Cu<sub>2</sub>In<sub>3</sub>Au<sub>2</sub> intermetallic (space group C2/m)
functional: GGA-PBEsol
energy of formation: -0.04 eV per atom

SrMnSO<sub>6</sub> (space group P312)
functional: SCAN+rVV10
energy of formation: -2.09 eV per atom

MnCoNi<sub>6</sub> intermetallic (space group Pmm2)
functional: MACE-MPA-0 (machine-learned potential)
energy of formation: -0.04 eV per atom

Bi<sub>2</sub>Ge<sub>3</sub>S<sub>3</sub>Te<sub>3</sub> (space group R3m)
functional: HSE06
remark: doubtful: it includes the strain energy of another functional's geometry
energy of formation: -0.09 eV per atom

iron cobalt platinum nitride FeCo<sub>2</sub>PtN (space group P4/mmm)
functional: LDA
energy of formation: -0.21 eV per atom

diniobium carbide (space group Pnnm)
functional: GGA-PBEsol
energy of formation: -0.57 eV per atom
expt.: Nb2C (β): formation enthalpy -195 kJ/mol, or -0.67359 eV/atom (298.15 K)

strontium barium oxide SrBa<sub>4</sub>O<sub>5</sub> (space group C2/m)
functional: MACE-MPA-0 (machine-learned potential)
energy of formation: -2.63 eV per atom

lithium ruthenium selenide LiRuSe<sub>3</sub> (space group R-3)
functional: SevenNet-l3i5 (machine-learned potential)
energy of formation: -0.46 eV per atom